[PBEsol ΔSCF on r²SCAN geometries] orthorhombic Hf0.5Zr0.5O2 sandwiched between two TiN(111) electrodes with 5.6 extra O/nm², Hf atom (bonded to 6 O at 2.07 to 2.48 Å and 1 C at 2.12 Å; bonded to the added C; 2.8 Å into the orthorhombic Hf0.5Zr0.5O2 from the electrode's outer plane that the polarization points towards) at C on O's site (1.4 Å outside the electrode's outer plane that the polarization points towards) in a stack (remark: atoms' shifts narrowly missed their lab check; one small model of the interface; the oxide has a head-to-head domain wall; without the defect, a final state screened by an electron from the metal, up to 1 eV under the poorly screened one; a final state screened by an electron from the metal, up to 1 eV under the poorly screened one; the frozen core made Hf's shifts 21% too large in test molecules): ΔEB(Hf 4f) relative to the same atom in the defect-free system = -0.72 eV, contribution of initial-state effects to the hafnium 4f XPS shift compared with the same atom without the defect = -0.76 eV, Hf 4f chemical shift due to final-state effects, relative to the same atom in the defect-free system = 0.04 eV
[HSE06 ΔSCF on r²SCAN geometries] m-HfO2, complex of an interstitial N atom and a S dopant on an O site, charge -3, on the O site with 3 Hf at 2.04 to 2.14 Å, atom: Hf with 5 O at 2.04 to 2.46 Å, 1 N at 2.06 Å and 1 S at 2.51 Å, 2.1 Å from the defect (remark: such values missed their lab check, which had only other elements; the frozen core may make Hf's shifts 10 to 20% too large): Hf 4f core-electron binding energy shift (ΔCEBE) relative to the pristine lattice = -1.26 eV
[r²SCAN ΔSCF] amorphous HfO2 between TiN(001) electrodes with 5.2 more O per nm², Hf atom (bonded to 7 O at 2.07 to 2.48 Å and 1 Cl at 2.76 Å; bonded to the added Cl; 3.4 Å into the amorphous HfO2 from the electrode's outer plane) at Cl on O's site (2.3 Å into the amorphous HfO2 from the electrode's outer plane) in a stack (remark: atoms' shifts narrowly missed their lab check; one small model of the interface; the stack has a lower, rebuilt form; a final state screened by an electron from the metal, up to 1 eV under the poorly screened one; the shift's zero is unsure by a few tenths of an eV; the frozen core made Hf's shifts 21% too large in test molecules): Hf 4f core-level shift relative to the mean binding energy 3 to 5.5 Å from the metal in defect-free amorphous HfO2 = 0.56 eV
[PBEsol ΔSCF on HSE06 geometries] HfO2 on In-terminated InAs(001), Hf atom (bonded to 7 O at 1.92 to 2.53 Å; 3.5 Å into the amorphous HfO2 from the interface) in a stack (remark: atoms' shifts narrowly missed their lab check; one small model of the interface; the frozen core made Hf's shifts 21% too large in test molecules): core-level shift (CLS) of Hf 4f from its mean binding energy at interior sites of the amorphous HfO2 = -0.13 eV, initial-state contribution to the Hf 4f core-level shift relative to the mean line inside the amorphous HfO2 = -0.16 eV, electronic relaxation contribution to the Hf 4f BE shift from the average over interior hafnium atoms of the amorphous HfO2 = 0.03 eV
[HSE06 ΔSCF] a-HfO2 on a-In2O3, Hf atom (bonded to 6 O at 2.02 to 2.43 Å and 1 F at 2.09 Å; bonded to the added F; 0.7 Å into the amorphous HfO2 from the interface) at an O vacancy with added 2 F (charge 0; 0.8 Å into the amorphous In2O3 from the interface) in a stack (remark: atoms' shifts narrowly missed their lab check; one small model of the interface; the frozen core made Hf's shifts 21% too large in test molecules): Hf 4f CLS vs. mean BE inside defect-free a-HfO2 = 0.20 eV
[r²SCAN ΔSCF on HSE06 geometries] a-HfO2 on a-SiO2, Hf atom (bonded to 6 O at 1.95 to 2.59 Å; 4.6 Å from the defect's centre; 1.7 Å into the amorphous HfO2 from the interface) at interstitial H (charge +1; 1.7 Å into the amorphous SiO2 from the interface) in a stack (remark: atoms' shifts narrowly missed their lab check; one small model of the interface; the frozen core made Hf's shifts 21% too large in test molecules): ΔEB(Hf 4f) relative to the same atom in the defect-free system = 0.31 eV
[r²SCAN ΔSCF] InGaZnO4 (space group P2/m), complex of a Hf dopant on an In site and a Hf dopant on an In site, Ga and Zn ordered in rows, charge +2, on the In site with 6 O at 2.17 to 2.23 Å, atom: Hf with 7 O at 2.08 to 2.30 Å, part of the defect (remark: such values missed their lab check, which had only other elements; the frozen core may make Hf's shifts 10 to 20% too large): Hf 4f core-level shift with respect to Hf_Ga in the +1 charge state = 0.65 eV, Hf 4f initial-state CLS vs. Hf_Ga (q = +1) = 0.71 eV, final-state component of the Hf 4f CLS (vs. Hf_Ga with q = +1) = -0.06 eV
[HSE06 ΔSCF] a-HfO2 on a-Al2O3, Hf atom (bonded to 5 O at 1.95 to 2.26 Å; 2.1 Å from the defect's centre; 0.4 Å into the amorphous HfO2 from the interface) at an O vacancy (charge 0; 0.3 Å into the amorphous Al2O3 from the interface) in a stack (remark: atoms' shifts narrowly missed their lab check; one small model of the interface; the frozen core made Hf's shifts 21% too large in test molecules): ΔEB(Hf 4f) relative to the same atom in the defect-free system = -0.63 eV
[PBEsol ΔSCF on r²SCAN geometries] HfZrO4 (space group Pc), complex of a F dopant on an O site and an Al dopant on a Zr site, polar orthorhombic phase, Hf and Zr in alternate (001) planes, charge 0, on the O site with 2 Zr at 2.04 to 2.16 Å and 1 Hf at 2.13 Å, atom: Hf with 6 O at 2.01 to 2.19 Å and 1 F at 2.39 Å, 2.4 Å from the defect (remark: such values missed their lab check, which had only other elements; the frozen core may make Hf's shifts 10 to 20% too large): Hf 4f core-electron binding energy shift (ΔCEBE) relative to the pristine lattice = 0.23 eV
[PBEsol ΔSCF on HSE06 geometries] o-Hf0.5Zr0.5O2(100) on a-SiO2, Hf atom (bonded to 7 O at 1.91 to 2.48 Å; 2.2 Å from the defect's centre; 1.1 Å into the orthorhombic Hf0.5Zr0.5O2 from the interface) at an O vacancy (charge +2; 1.8 Å into the orthorhombic Hf0.5Zr0.5O2 from the interface) in a stack (remark: atoms' shifts narrowly missed their lab check; one small model of the interface; the alloy is an ordered stand-in; the frozen core made Hf's shifts 21% too large in test molecules): ΔEB(Hf 4f) relative to the same atom in the defect-free system = 0.67 eV, contribution of initial-state effects to the hafnium 4f XPS shift compared with the same atom without the defect = 0.69 eV, Hf 4f chemical shift due to final-state effects, relative to the same atom in the defect-free system = -0.02 eV
[r²SCAN ΔSCF on HSE06 geometries] a-HfO2 on a-InGaZn4O7, Hf atom (bonded to 7 O at 2.04 to 2.63 Å; 3.1 Å into the amorphous HfO2 from the interface) in a stack (remark: atoms' shifts narrowly missed their lab check; one small model of the interface; the frozen core made Hf's shifts 21% too large in test molecules): core-level shift (CLS) of Hf 4f from its mean binding energy at interior sites of the amorphous HfO2 = -0.13 eV
[r²SCAN ΔSCF on HSE06 geometries] HfO2/SiO2 on Si(110), Hf atom (bonded to 6 O at 1.94 to 2.20 Å; 2.8 Å from the defect's centre; 3.1 Å into the amorphous HfO2 from the SiO2/HfO2 interface nearest the channel's lower face) at interstitial H (charge +1; 1.0 Å into the amorphous HfO2 from the SiO2/HfO2 interface nearest the channel's lower face) in a stack (remark: atoms' shifts narrowly missed their lab check; one small model of the interface; without the defect, a final state kept from drawing electrons into an empty level; a final state kept from drawing electrons into an empty level; the frozen core made Hf's shifts 21% too large in test molecules): ΔEB(Hf 4f) relative to the same atom in the defect-free system = 0.73 eV
[LAK ΔSCF on r²SCAN geometries] Pt/a-HfO2/Pt junction with (111)-oriented electrodes, Hf atom (bonded to 6 O at 2.04 to 2.16 Å; 2.9 Å into the amorphous HfO2 from the electrode's outer plane) in a stack (remark: atoms' shifts narrowly missed their lab check; one small model of the interface; the stack has a lower, rebuilt form; the shift's zero is unsure by a few tenths of an eV; the frozen core made Hf's shifts 21% too large in test molecules): Hf 4f binding energy shift relative to the average in amorphous HfO2 at 3 to 5.5 Å from the metal = -0.62 eV
[r²SCAN ΔSCF] W/a-HfO2/W junction with (110)-oriented electrodes, Hf atom (bonded to 5 O at 2.05 to 2.20 Å and 1 W at 2.83 Å; 2.6 Å into the amorphous HfO2 from the electrode's outer plane) in a stack (remark: atoms' shifts narrowly missed their lab check; one small model of the interface; the stack has a lower, rebuilt form; a final state screened by an electron from the metal, up to 1 eV under the poorly screened one; the shift's zero is unsure by a few tenths of an eV; the frozen core made Hf's shifts 21% too large in test molecules): Hf 4f binding energy shift relative to the average in amorphous HfO2 at 3 to 5.5 Å from the metal = -1.00 eV
[r²SCAN ΔSCF on HSE06 geometries] Hf0.5Zr0.5O2/SiO2 gate stack on Si(001), Hf atom (bonded to 6 O at 2.00 to 2.13 Å; 3.8 Å into the amorphous Hf0.5Zr0.5O2 from the SiO2/Hf0.5Zr0.5O2 interface nearest the channel's lower face) in a stack (remark: atoms' shifts narrowly missed their lab check; one small model of the interface; a final state kept from drawing electrons into an empty level; the frozen core made Hf's shifts 21% too large in test molecules): core-level shift (CLS) of Hf 4f from its mean binding energy at interior sites of the amorphous Hf0.5Zr0.5O2 = -0.32 eV
[PBEsol ΔSCF on HSE06 geometries] HfO2/GaAs(001) stack (Ga-terminated substrate), Hf atom (bonded to 7 O at 2.02 to 2.47 Å; 6.1 Å into the amorphous HfO2 from the interface) in a stack (remark: atoms' shifts narrowly missed their lab check; one small model of the interface; the frozen core made Hf's shifts 21% too large in test molecules): core-level shift (CLS) of Hf 4f from its mean binding energy at interior sites of the amorphous HfO2 = 0.25 eV, initial-state contribution to the Hf 4f core-level shift relative to the mean line inside the amorphous HfO2 = 0.29 eV, electronic relaxation contribution to the Hf 4f BE shift from the average over interior hafnium atoms of the amorphous HfO2 = -0.04 eV